Computed values

HfCl4 on am-SiO2 with a surface OH concentration of 4.1×10¹⁴ cm⁻², coverage 0.69 per nm², intact; RPA@PBEsol//r2SCAN+rVV10 (remark: not checked against measurements; distant slab atoms move, so it may depend on the cell's size; one small patch, and a learned potential made the glass; the surface is metastable, as it has a lower form); E_ads (negative for stable adsorption): -1.08 eV
Si(OEt)4 adsorbed on bare α-Al2O3(0001), coverage 0.73 per nm², intact; RPBE-D3//r2SCAN+rVV10 (remark: not checked against measurements); E_ads (negative for stable adsorption): -2.19 eV
MoOCl4 adsorbate on a fluorinated m-HfO2(-111) slab, 18.3 F atoms/nm², coverage 0.76 per nm², intact; rev-vdW-DF2//r2SCAN+rVV10 (remark: not checked against measurements; the surface is metastable, as it has a lower form); E_ads (negative for stable adsorption): -0.56 eV
SiCl4 on mono-H-terminated Si(100)-(2×1), both dimer atoms carrying one H each, coverage 0.85 per nm², intact; CCSD(T)-corrected RPA+rSE//r2SCAN+rVV10 (remark: not checked against measurements); E_ads (negative for stable adsorption): -0.32 eV
RuO2 adsorbate on Ru(0001); optB88-vdW//rev-vdW-DF2 (remark: the same calculation in rev-vdW-DF2 missed its lab check); adsorption energy (negative values indicate binding): -4.96 eV; E_form (ref. Ru(s), H2O(g), H2(g)): 0.81 eV
CH3NCH2 adsorbate on Mo(110); optB88-vdW//rev-vdW-DF2 (remark: the same calculation in rev-vdW-DF2 missed its lab check); adsorption energy (negative values indicate binding): -2.59 eV; ΔEf (vs. CH4(g), NH3(g), H2(g)): 0.46 eV